Simulation summary

r2SCAN predicts that MgB₂C₂ (Pnnm) has a net spin moment of 0.0 μB/atom.
r2SCAN gives AlMg₂Li (Fm3̄m) a net spin moment of 0.0 μB/atom.
r2SCAN gives FeGdCaH₆ (F4̄3m) (remark: the magnetic order is undecided) a net spin moment of 0.9 μB/atom.
rev-vdW-DF2 gives RuMgK₂H₆ (Fm3̄m) a net spin moment of 0.0 μB/atom.
r2SCAN predicts that Bi₂Pd₂Li₃ (P4̄m2) has a net spin moment of 0.0 μB/atom.
r2SCAN+rVV10 gives WTe₂Br (Pmmn) a net spin moment of 0.0 μB/atom.
HSE06 gives Li₁₅N₃Te₇ (Cm) a net spin moment of 0.0 μB/atom.
PBE gives AlIr₃Ti₄ (Im3̄m) a net spin moment of 0.0 μB/atom.
r2SCAN gives Cu₄NiCa (P6̄m2) a net spin moment of 0.0 μB/atom.
PBEsol predicts that Sn₂Mg₄Li (P4/mmm) has a net spin moment of 0.0 μB/atom.
r2SCAN predicts that Bi₂Li (P4/mmm) has a net spin moment of 0.0 μB/atom.
r2SCAN gives AlCu₃NiCa (Amm2) a net spin moment of 0.0 μB/atom.
r2SCAN predicts that CuAuSe4 (P21/m) has a net spin moment of 0.0 μB/atom.
r2SCAN predicts that 3R-AlCuO₂ has a net spin moment of 0.0 μB/atom.
r2SCAN predicts that CsSbN₂ (C2/c) has a net spin moment of 0.0 μB/atom.
PBE gives Nb₃Zr₂ (I4/mmm) a net spin moment of 0.0 μB/atom.